Calculated properties

Within DFT (r2SCAN), chlorine substituted for cobalt at the Σ11 (113)[1-10] symmetrical tilt grain boundary in fluorite-structured CoSi<sub>2</sub> (substituting on the most open Co site, one solute atom per 0.94 nm²) (remark: not checked against measurements; the solute relaxes over 1 Å off that site) is found to have a segregation energy from a substitutional site in bulk CoSi2 (negative if bound) of -0.84 eV. Within r2SCAN on HSE06 geometries, Sn on Si's site next to interstitial Si in diamond cubic Si in Fd-3m (charge +1, spin 1/2, about Cs symmetry) (remark: this charge is never the stable one) is found to have a net spin on all the Si atoms of 0.99 electrons and a net spin on all the Sn atoms of 0.01 electrons. Within DFT (PBEsol), the band of the rock of NH2 bonded to Si (3 modes per cell) at the reacting site before the step N-H* + Hf(OMe)4 → N-Hf(OMe)3* + MeOH on (0001) face of beta-Si<sub>3</sub>N<sub>4</sub> carrying 6.0 NH<sub>2</sub> sites and 6.0 NH sites per nm² (1.5 nm² cell) (remark: not checked against measurements; less sure, as it couples to atoms that were held; rough, from few k-points) is found to have an infrared intensity (per cell, summed over both in-plane directions) of 600 km/mol. Within ωB97M-V//r2SCAN+rVV10, SiCl<sub>4</sub> on a fluorinated bixbyite In<sub>2</sub>O<sub>3</sub>(111) slab with 3.4 F in bridging sites per nm² (coverage 0.56 per nm², reacted: split into SiCl3 (on In and O) and Cl (on In), 1 Si-Cl bond opened) (remark: not checked against measurements; other products may be lower) is found to have a reactive adsorption energy from the gas (negative if exothermic) of -2.00 eV. Within LAK on r2SCAN geometries, a Ga atom (neighbours O at 1.84, 1.85, 1.86 and 1.86 Å; nearest metal In at 3.04 Å; 1.95 Å from the defect) at an O vacancy (charge +2; the missing O was bonded to 2 In, 1 Ga and 1 Zn; nearest metals Zn at 1.9 Å, Ga at 2.0 Å, In at 2.3 Å, In at 3.1 Å and In at 3.6 Å) in amorphous InGaZnO<sub>4</sub> with a low mass density of 5.24 g cm⁻³ (remark: such values missed their lab check; a learned potential made the glass; includes a lasting rearrangement of the glass) is found to have a quadrupole coupling C_Q of ⁷¹Ga of 6.6 MHz and a field-gradient asymmetry η of 0.85. Within ωB97M-V/SMD//B3LYP-D4, the H<sub>3</sub>PO<sub>4</sub>-assisted SiF<sub>3</sub>-NH<sub>2</sub> + H2O reaction (aqueous Si–N cleavage, silicon nitride cluster model) (3 further explicit waters, etchant at 1 mol/L, associative path) (remark: this method missed its lab check; ωB97M-V's Si-N barriers are far below those from measured etch rates) is found to have a gas-phase electronic part of the Gibbs energy barrier at 25 °C of 42.2 kJ/mol, a continuum solvation part of the Gibbs energy barrier at 25 °C of 40.8 kJ/mol, a zero-point part of the Gibbs energy barrier at 25 °C of -11.4 kJ/mol, a thermal enthalpy part of the Gibbs energy barrier at 25 °C of 2.3 kJ/mol and an entropic (-TΔS) part of the Gibbs energy barrier at 25 °C of -7.5 kJ/mol. Within DD-RSH-CAM, the S<sub>O</sub> defect in ferroelectric lithium niobate in R3c, No. 161 is found to have a distance from the S atom to its nearest neighbour, O (charge +6) of 1.54 Å, a displacement of the S atom from the lattice site (charge +6) of 2.24 Å, a distance from the S atom to its nearest neighbour, O (charge +2) of 1.65 Å, a displacement of the S atom from the lattice site (charge +2) of 0.74 Å, a distance from the S atom to its nearest neighbour, Li (charge 0) of 2.24 Å and a displacement of the S atom from the lattice site (charge 0) of 0.35 Å. Within PBE0-D3(BJ)//ωB97X-D3(BJ), the CFI + Br⁺ + 2e⁻ channel in the electron ionization of gas-phase CFBrI (remark: not checked against measurements) is found to have a thermochemical threshold energy at 0 K of 14.05 eV. A Mg atom (in HMgO; bonded to O, and to 3 O of the surface) of the adsorbed product of the step O-Mg(C5H5)* + H2O → O-Mg(OH)* + CpH (earlier: MgCp2 binds at O-H and loses Cp as CpH) on α-cristobalite SiO<sub>2</sub>(101) slab with single (Q3) silanols at a coverage of 4.9 nm⁻² (coverage 0.61 per nm²) was studied in r2SCAN+rVV10 (remark: the product may have lower forms), where its bond length Mg-O equals 1.84 Å, its shortest bond length Mg-O (to the surface) equals 1.85 Å, its longest bond length Mg-O (to the surface) equals 2.30 Å and its height above the adsorbate-free surface's top heavy atom equals 0.4 Å. Within transition-state theory on optB88-vdW//r2SCAN+rVV10 (no better than guessing on published processes), the initial uptake of MoCl5 after the inhibitor trimethoxy(propyl)silane (100 Pa; a full layer wherever it stays) on 2×1 reconstruction of Si(100) saturated with one H per dimer atom, compared against amorphous SiO<sub>2</sub> carrying 4.1 OH per nm² (precursor at 10 Pa) (remark: r2SCAN+rVV10 missed its lab check on sticking probabilities; first steps on ideal surfaces, not a film's selectivity; one patch of a glass that a learned potential made; the slab has a lower form; this approach missed its lab check on selectivity; uptake on SiO2 may be too low) is found to have a log10 of the uptake rate on H-terminated Si over that on SiO2 (250 °C) of 17.2, a log10 of the uptake rate on H-terminated Si over that on SiO2 (400 °C) of 13.5 and a log10 of the uptake rate on H-terminated Si over that on SiO2 (550 °C) of -3.0. acetic acid-induced In–As scission in In(OH)<sub>2</sub>(H<sub>2</sub>O)-AsH<sub>2</sub> (a cluster mimicking InAs) in aqueous medium (3 further explicit waters, etchant at 1 mol/L, a path on which the metal first binds the new group) was studied in ωB97M-V/C-PCM//B3LYP-D4 (remark: this method missed its lab check; the metal has fewer neighbors than in many solids, so may react far more easily than its film; the metal may hold too few waters; ωB97M-V's barriers on metals are below measured ones), where its Gibbs energy barrier at 25 °C (largest rise from the reactants or any minimum reached first, even off the path) equals 113.9 kJ/mol and its log10 of the Eyring rate per bond in s⁻¹ (25 °C, 1 mol/L of etchant) equals -7.2. the surface reaction AlBr(ads) → Al(ads) + Br(ads) on W(110) was studied in harmonic transition-state theory on rev-vdW-DF2 (remark: this method missed its lab check on barriers; an earlier saddle may be higher), where its log10 of the forward rate constant in s⁻¹ (200 °C) equals 10.1, its log10 of the forward rate constant in s⁻¹ (300 °C) equals 10.4, its log10 of the forward rate constant in s⁻¹ (400 °C) equals 10.7, its log10 of the backward rate constant in s⁻¹ (300 °C, per site at unit coverages) equals 7.8 and its log10 of the reaction probability per collision from the gas (300 °C) equals 0.0. Within B2GP-PLYP-D3(BJ)//ωB97X-D3(BJ), the electron-induced dipolar dissociation of gaseous GaH(NH<sub>2</sub>)<sub>2</sub> into GaH(NH<sub>2</sub>)⁺ and NH<sub>2</sub>⁻ (remark: not checked against measurements) is found to have a thermochemical threshold energy at 0 K of 9.99 eV. The Bi<sub>Hf</sub> defect in monoclinic hafnium oxide (in its lowest form at each charge) was studied in DFT (r2SCAN) (remark: not checked against measurements), where its transition level above valence band (+1/-1) equals 1.35 eV, its pressure coefficient of the transition level's height above the valence band (+1/-1) equals 30 meV/GPa and its pressure coefficient of the transition level's depth below the conduction band (+1/-1) equals -25 meV/GPa. The [001]-oriented step edge on the (110) face of tungsten disilicide (WSi<sub>2</sub>) (C11b structure, unreconstructed, one layer high, from the vicinal (310) surface with terraces 4.5 Å wide) was studied in DFT (PBEsol), where its lowering of the step energy by relaxation (per period) equals 101 meV, its number of missing neighbours per period (within 3.13 Å, beyond the terraces') equals 6, its step period equals 7.82 Å and its step height equals 2.27 Å. Within PBE0-D3(BJ)//ωB97X-D3(BJ), electron-impact cracking of YF<sub>3</sub> gas to YF<sub>2</sub>⁺ + F + 2e⁻ (remark: not checked against measurements) is found to have a thermochemical threshold energy at 0 K of 13.00 eV. polar orthorhombic (Pca21) ZrO2 with Al on 6.25% of the cation sites, Sc on 6.25% of the cation sites and compensating vacancies on 3.12% of the O sites (stress-free, one quasi-random Zr28Al2Sc2O62 cell, single domain, axis 1 the long one and 3 along the polarization as counted from fluorite) was studied in DFT (PBEsol) (remark: not checked against measurements; a more distorted form of the stress-free polar phase is lower), where its elastic constant C11 equals 289 GPa, its elastic constant C22 equals 358 GPa, its elastic constant C33 equals 357 GPa, its elastic constant C23 equals 123 GPa, its elastic constant C13 equals 102 GPa and its elastic constant C12 equals 121 GPa. Tetrakis(dimethylamido)hafnium adsorbed on a full inhibitor layer of 1,2,4-triazole (bound by triazole → C2H3N3*; 3.8 per nm²), less one molecule per cell, on clean Ru(0001) surface (1.57 nm² cell) was studied in transition-state theory on rev-vdW-DF2//r2SCAN+rVV10 (remark: not checked against measurements; it binds more strongly between the inhibitors; with estimated vibrations), where its Arrhenius activation energy of molecular desorption (250 °C) equals 0.69 eV, its log10 of the rate constant of molecular desorption in s⁻¹ (150 °C) equals 10.9 and its log10 of the rate constant of molecular desorption in s⁻¹ (250 °C) equals 12.5. Within hybrid DFT (HSE06), a Si atom (bonded to 1 N at 1.69 Å and 2 C at 1.80 to 1.82 Å; 0.0 Å from the defect's centre; 0.9 Å into the 4H-SiC from the interface) at a Si dangling bond (backed by two C and one N) (charge +1; 0.9 Å into the 4H-SiC from the interface) in a stack of nitrided SiO2 on 4H-SiC(11-20) (remark: one small model of the interface) is found to have an intrinsic-atomic-orbital (IAO) charge of Si (ground state) of 1.30 e. gaseous MoF3(NH2) (name: amidotrifluoromolybdenum) was studied in ωB97X-D3(BJ), where its highest Hirshfeld spin population on one F atom equals 0.13 and its Hirshfeld spin population on the amido ligand equals 0.09. the gas-phase reaction Ge(OtBu)4 + H2S → Ge(OtBu)3(SH) + tBuOH was studied in transition-state theory on PBE0-D3(BJ) (remark: not checked against measurements; the barrier from the reactants' complex may be much higher), where its log10 of the rate per molecule in s⁻¹ under 100 Pa of the co-reactant (200 °C) equals -8.3, its log10 of the rate per molecule in s⁻¹ under 100 Pa of the co-reactant (300 °C) equals -6.4 and its log10 of the rate per molecule in s⁻¹ under 100 Pa of the co-reactant (400 °C) equals -5.1. non-polar orthorhombic (Pbcn) HfO2 with Al on 3.12% of the cation sites and Nb on 3.12% of the cation sites (stress-free, one quasi-random Hf30AlNbO64 cell) was studied in DFT (LDA) (remark: not checked against measurements), where its shortest edge of the pseudocubic cell equals 4.866 Å, its middle edge of the pseudocubic cell equals 5.125 Å and its longest edge of the pseudocubic cell equals 5.621 Å. An O atom (neighbours Zn at 2.00 Å (which has 4 O), Zn at 2.02 Å (4 O), Zn at 2.09 Å (4 O), In at 2.20 Å (6 O); 3.44 Å from the defect) at an O vacancy (charge 0; the missing O was bonded to 1 In and 3 Zn; nearest metals In at 1.7 Å, Zn at 1.7 Å, Zn at 1.7 Å, Zn at 2.6 Å and Zn at 3.3 Å) in amorphous indium-zinc oxide (1:1 In:Zn) (1 eV broadening, energy scale calibrated to ZnO's measured peak) was studied in r2SCAN with a full core hole (remark: such values missed their lab check; a learned potential made the glass), where its onset of the O K-edge absorption (where the cross-section reaches 0.25 Mb) equals 531.60 eV, its centroid of the O K-edge absorption (over 528 to 548 eV) equals 538.25 eV, its peak energy of the O K-edge absorption (1st of 3 peaks) equals 533.1 eV, its peak energy of the O K-edge absorption (2nd of 3 peaks) equals 535.2 eV and its peak energy of the O K-edge absorption (3rd of 3 peaks) equals 538.1 eV. Within r2SCAN on r2SCAN+rVV10 geometries, an F atom (in C2F3O2; bonded to C; one of 2 alike) of reacted CF3COOH (split into C2F3O2 (on Al) and H (on O)) on bare alpha-Al<sub>2</sub>O<sub>3</sub> (0001) (coverage 0.73 per nm²) (remark: other products may be lower) is found to have a Bader charge of F (ground state) of -0.66 e, a Bader charge of F (with the core hole, counting its charge) of 0.07 e and an adsorbate's gain of Bader electrons with the core hole (which overstates the charge transfer) of 0.09.